We ran r2SCAN+rVV10 on a top Sn atom (originally bonded to 6 F) carrying 1 Br (the surface has 1 F fewer) on SnF4(001) slab (1.65 nm² cell) and found that its Bader charge of the Sn atom is 2.61 e, its outward displacement of the Sn atom is 0.10 Å, its length of the Sn atom's shortest bond to the surface is 2.05 Å and its number of the Sn atom's remaining bonds to the surface is 4.